Crystal & Space group & Case & Method & Remark & Result \\
\hline
a-InGaZnO (In:Ga:Zn = 4:1:1) & - & O atom (bonded to 3 In and 1 Ga; 3.79 Å from the defect) at interstitial H (charge +1; as a hydroxyl; nearest metals In at 2.7 Å, In at 2.7 Å, In at 2.8 Å, In at 3.0 Å and In at 3.1 Å) & r2SCAN & not checked against measurements; a learned potential made the glass; the structure isn't a minimum in HSE06; includes a lasting rearrangement of the glass; without the cell's charged background, about 0.2 eV higher per unit of positive charge; with the core hole its sign may differ & O 1s binding energy shift without final-state effects, relative to the O average in the defect-free film 0.41 eV; O 1s BE shift (initial state only, same atom, defective minus pristine) 0.20 eV \\
H–Si(110) (one Si–H bond per surface Si) & - & band of the Mo-Cl stretch of Cl bonded to Mo (mixed with the motion of the slab's own bonds; one mode per cell) at the reacting site after the step Si-H* + MoO2Cl2 → Si-MoO2Cl* + HCl, 1.3 nm² per periodic cell & PBEsol & not checked against measurements; a dipole slope is far from the other methods'; the product may have lower forms & IR intensity per cell with the field normal to the surface 8.8 km/mol \\
rock salt Zn0.67Mg0.33O with uncompensated vacancies on 2.08% of the O sites & - & unstressed, disorder represented by a single Zn$_{32}$Mg$_{16}$O$_{47}$ quasirandom cell & PBEsol & the same calculation in r2SCAN+rVV10 missed its lab check & total energy relative to the wurtzite structure 81.4 meV per formula unit \\
low-density a-InGaZnO$_4$ (ρ = 4.75 g/cm³) & - & Zn atom (bonded to 4 O; 3.87 Å from the defect) at an O vacancy holding one H (charge -1; as H on metal; the missing O was bonded to 2 In and 1 Ga; nearest metals Ga at 1.8 Å, In at 2.2 Å, Zn at 2.7 Å, Ga at 3.0 Å and In at 3.2 Å) & r2SCAN & not checked against measurements; a learned potential made the glass; it may ionize in a larger cell; metals trap two of the electrons, and in HSE06 such forms are almost never as stable as charge +1; without the cell's charged background, about 0.2 eV higher per unit of positive charge; with the core hole its sign may differ & Zn 1s binding energy shift without final-state effects, relative to the Zn average in the defect-free film -0.36 eV; Zn 1s BE shift (initial state only, same atom, defective minus pristine) -0.66 eV \\
bare W(110) & - & F atom (bonded to 3 W of the surface; one of 2 alike) of reacted SF6 (split into FS (on W) and 5 × F (on W)), coverage 0.88 per nm² & r2SCAN+rVV10 & other products may be lower & shortest F(adsorbate)–W(surface) bond length 2.10 Å; length of the longest bond from fluorine to surface tungsten 2.43 Å; z − z(top heavy atom of the adsorbate-free surface) 1.5 Å \\
surface reaction CH$_3$CHC* → CH$_2$CHC* + H* on the Ni-terminated δ-Ni$_2$Si(100) surface (axes b < a < c) & - & - & harmonic transition-state theory on rev-vdW-DF2 & this method missed its lab check on barriers & decadic logarithm of the forward rate coefficient in s⁻¹ at 200 °C 3.5; decadic logarithm of the forward rate coefficient in s⁻¹ at 300 °C 5.1; decadic logarithm of the forward rate coefficient in s⁻¹ at 400 °C 6.2; log10 k$_b$ (s⁻¹ per site, unit coverages) at 300 °C 6.9 \\
pristine AlN(10$\bar{1}$0) after adsorption of 6.5 HBr/nm² & - & 0.93 nm² slab cell & r2SCAN+rVV10 & - & pre-modification mean Bader charge of surface Al that becomes bonded to 1 added Br 2.43 e; mean QTAIM (Bader) atomic charge of surface Al in the modified surface, 1 added Br attached 2.47 e; mean Al–N back-bond length before modification, for back bonds that stay intact, surface Al bonded to 1 of the added Br 1.810 Å; mean interatomic distance along intact Al–N back bonds in the modified surface, for surface Al binding 1 added Br 1.892 Å \\
gas-phase reaction As(OiPr)3 → AsH(OiPr)2 + Me2CO & - & - & ωB97M(2)//PBE0-D3(BJ) & not checked against measurements & reaction enthalpy at 298 K 99.0 kJ/mol \\
In-Zn-O in the amorphous phase (In:Zn at. ratio 1:2) & - & O atom (bonded to 2 In and 2 Zn; 2.84 Å from the defect) at interstitial H (charge +1; as a hydroxyl; nearest metals Zn at 2.5 Å, Zn at 2.6 Å, In at 2.6 Å, In at 2.6 Å and Zn at 2.8 Å) & LAK on r2SCAN geometries & such values missed their lab check; a learned potential made the glass & ¹⁷O C_Q 2.36 MHz \\
ionizing electron–SiCl(NH$_2$) collision producing SiCl + NH$_2$⁺ + 2e in the gas phase & - & - & ωB97M-V//ωB97X-D3(BJ) & not checked against measurements & thermodynamic energy threshold E$_{thr}$ at 0 K 15.68 eV \\
one Sc atom on free-standing monolayer 1H-TaS2 with two S vacancies, one in each face and as close as they can be & - & where it lands & rev-vdW-DF2 & - & Sc Bader charge 1.37 e; Hirshfeld atomic spin moment, Sc 0.02 μ_B; total spin moment of the cell 0.61 μ_B; closest Sc–S distance 2.41 Å; closest Sc–Ta distance 2.89 Å \\
the gas-phase oxidative addition RhCl(PF3)2 + NH3 → RhH(NH2)Cl(PF3)2 & - & - & PW6B95-D3(BJ)//ωB97X-D3(BJ) & the same calculation in ωB97M-V missed its lab check on activation energies & enthalpy of activation at 298 K (singlet pathway, from separated reactants) 55.7 kJ/mol \\
Cl-covered Si(001)-2×1 & - & reaction SiH4(g) + Cl* → SiH3* + HCl(g) (exchange with a surface group; the two bonds swap partners) at a surface Ge atom next to Si, 2.36 nm² cell & ωB97M-V//r2SCAN+rVV10 & not checked against measurements; a higher saddle may lie on the way; includes a rearrangement after desorption; other bonds change too; the saddle covers only a later part of the step & overall energy barrier including desorption (largest rise from any state to a later one) 1.71 eV \\
missing O atom at the (010) 180° domain wall of ferroelectric orthorhombic Hf$_{0.5}$Zr$_{0.5}$O$_2$ (space group Pca2₁) & - & with the tetragonal pattern kept and the polar layers in register, cations ordered in planes that alternate along c, at +1% biaxial strain across the polar axis, charge +2, defect at (0.25, 0.75, 0.25) of the non-polar parent's cell, 3-fold O site, one defect per 53 Å² of wall, wall moving with oxygen staying in its cation tetrahedron & HSE06 on r2SCAN+rVV10 geometries & not checked against measurements & energy barrier for moving the defect-free domain wall over the same wall area 0.206 eV \\
amorphous SiO$_2$ with 4.1 OH/nm² & - & trimethylaluminium adsorbed on a full inhibitor layer of acetic acid (bound by AcOH + OH* → C2H3O2* + H2O; 3.4 per nm²), in-plane cell area 1.45 nm² & HSE06-D3(BJ)//r2SCAN+rVV10 & not checked against measurements; one patch of a glass that a learned potential made; the slab has a lower form & ΔE$_{ads}$ for the molecularly adsorbed state (negative = stable) -1.18 eV \\
gas-phase dissociative electron attachment e⁻ + MeSO3H → CH3SO2 + OH⁻ & - & parent molecule: methanesulfonic acid & CCSD(T)//ωB97X-D3(BJ) & not checked against measurements & thermodynamic energy threshold E$_{thr}$ at 0 K 2.01 eV \\
HfRhSn & P-62m & r2SCAN structure & LAK + Boltzmann transport with a constant mean free path & not checked against measurements & transverse orbital magnetoresistance Δρ/ρ at Bλ = 100 T nm (averaged over three axes) 1.6 %; transverse orbital magnetoresistance Δρ/ρ at Bλ = 1000 T nm (averaged over three axes) 72 %; longitudinal orbital magnetoresistance Δρ/ρ at Bℓ = 100 T nm, averaged over three axes 1.1 %; longitudinal orbital magnetoresistance Δρ/ρ at Bℓ = 1000 T nm, averaged over three axes 40 % \\
Cu$_2$O(100) with 5.6 bridging OH/nm² (model of native copper oxide) & - & tricarbonyl(cycloheptatriene)molybdenum adsorbed, surface cell area 1.43 nm², p = 10 Pa & transition-state theory on optB88-vdW//r2SCAN+rVV10 & not checked against measurements & common logarithm of the fraction of sites occupied by the intact molecule at equilibrium at 250 °C, disregarding reactions -5.4 \\
clean Mo(110) & - & Si atom (bonded to 2 H, and to 3 Mo of the surface) of intact adsorbed SiH4, surface coverage 0.89 nm⁻² & PBEsol ΔSCF on r2SCAN+rVV10 geometries & not checked against measurements; partly dissociated, with a bond stretched by over 18%; at best metastable, as a reacted form is lower & Si 2p3/2 CLS relative to Si coordinated to 4 H in an isolated SiH$_4$ molecule, with the pre-adsorption surface work function added -2.22 eV \\
amorphous In-Zn oxide (In:Zn = 1:5) & - & Zn atom (bonded to 4 O; 3.73 Å from the defect) at an O vacancy holding one H (charge -1; as H on metal; the missing O was bonded to 4 Zn; nearest metals Zn at 1.8 Å, Zn at 1.9 Å, Zn at 2.1 Å, Zn at 2.7 Å and Zn at 3.1 Å) & HSE06 on r2SCAN geometries & such values missed their lab check; a learned potential made the glass; it may ionize in a larger cell; metals trap two of the electrons, and in HSE06 such forms are almost never as stable as charge +1 & ⁶⁷Zn NMR quadrupolar coupling parameter C_Q 12.5 MHz \\
orthorhombic HfO$_2$ (hafnium oxide) & Pca2$_1$, no. 29 & $\mathrm{H_{i}}$ center, charge 0, spin 1/2, about C1 symmetry, nucleus: O with 4 Hf at 2.11 to 2.27 Å, 2.62 Å from the atom with the most spin & PBEsol on HSE06 geometries & this charge is never the stable one; the electron may be partly the host's own; the sign means little, as η is near 1 & e²qQ/h for ¹⁷O -1.12 MHz \\
ferroelectric Pca2_1 HfO$_2$(001) film sandwiched between Mo(110) electrodes under short-circuit conditions & - & 4 cation planes thick, bcc Mo strained to fit the film, abrupt single-domain model, polarization counted from cubic fluorite, at the interface that the polarization points toward & r2SCAN+rVV10 & not checked against measurements & areal number density of film O to electrode Mo contacts 8.9 per nm²; minimum O(film)–Mo(electrode) interatomic distance d$_{min}$ 2.06 Å; mean contact distance between the film's oxygen and the electrode's molybdenum atoms 2.14 Å; areal number density of film Hf to electrode Mo contacts 28.0 per nm²; minimum Hf(film)–Mo(electrode) interatomic distance d$_{min}$ 2.82 Å; mean contact distance between the film's hafnium and the electrode's molybdenum atoms 3.22 Å \\
fourth transition state in the aqueous cleavage of the Si-N bond of Si(NH2)3-NHSi(NH2)3 (a cluster model of silicon nitride) by OH⁻ & - & 3 further explicit waters, etchant at 1 mol/L, associative path; at this point: Si-N breaks and 2 H transfers & ωB97M-V/SMD//B3LYP-D4 & - & Wiberg bond index of the Si–N bond to the leaving group 0.35; partial charge on the central Si from IAO population analysis 1.71 e; charge of the departing N atom in the intrinsic atomic orbital basis -0.97 e \\
freestanding ZrO$_2$ membrane with (111) faces and 5 cation layers, derived from the polar oIII polymorph (Pca2_1) & - & polar direction [001], 1×2 periodicity, OH⁻/H⁺ adsorbed on the positive/negative surface, 3 of each ion per 92 Å² cell & PBEsol on r2SCAN+rVV10 geometries & not checked against measurements; sensitive to the arrangement of H & ΔE$_{vac}$ (P+ surface minus P− surface) 0.60 eV \\